We ran r²SCAN+rVV10 on Al₂AsSb (space group P3m1) and found that its formation energy from the elements is -0.36 eV/atom.
We ran OFR2 on CaRuPb₂O₆ (space group R3̄) and found that its magnetization M is 0.18 μ_B/atom.
When CsGaTe₂ (space group C2/c) is calculated with MACE-MPA-0 (machine-learned potential), the V/N is 44.3 Å^3/atom.
When KAg₃TiSe₄ (space group P4̄3m) is calculated with GAM, the mh* (harmonic average over directions) is 0.778 m0, the VRH shear modulus G is 4.60 GPa, the Young's modulus E in the Hill approximation is 12.88 GPa, the elastic stiffness constant C11 is 33.45 GPa and the elastic stiffness constant C12 is 15.66 GPa.
When As₂TeSeCl₂ (space group P1̄) is calculated with DFT (LDA), the calculated electronic band gap is 0.78 eV.
When Rb2SeCl4IBr (space group I4mm) (+1.5% shear strain between [100] and [001]) is calculated with DFT-PBEsol (remark: without LO-TO splitting), the maximum zone-center phonon frequency (no LO-TO splitting) is 264 cm-1.
When Hg₇S₅SeTe (space group R3m) is calculated with DFT-HSE06, the calculated electronic band gap is 0.00 eV.
When ZnS (4H, P63mc) at ambient pressure is measured, the band gap is 3.85 eV. When 4H-ZnS (space group P63mc) (at 2.5 GPa) is calculated with DFT (LDA), the calculated electronic band gap is 2.32 eV.
When TaNi (space group Cmcm) is calculated with DFT-PBEsol, the transverse sound velocity vt of the polycrystalline aggregate is 2.196 km s⁻¹ and the elastic Debye temperature θD is 305.0 K.
We ran SevenNet-l3i5 (machine-learned potential) on InBiS₂ (space group C2/m) and found that its V/N is 26.6 Å^3/atom.
We ran PET-OMat-S (machine-learned potential) on MAX-phase Zr₂InN (+1.5% uniaxial strain along [0001]) and found that its V/N is 17.8 Å^3/atom.
We ran DFT-HSE06 on GaAl₃As₄ (space group P2/m) and found that its formation energy from the elements is -0.23 eV/atom.
When CsWBr₆ (space group R3̄m) is calculated with DFT (LDA), the calculated electronic band gap is 0.00 eV.
When Al₄N₃Sb (space group Pmm2) is calculated with DFT (LDA), the calculated electronic band gap is 0.00 eV.
When ScTaIr₂ (space group Pm) is calculated with DFT-HSE06, the formation energy from the elements is -0.88 eV/atom.
We ran DFT-HSE06 on LiMgInO3 (space group Imm2) and found that its calculated lowest direct bandgap is 4.507 eV.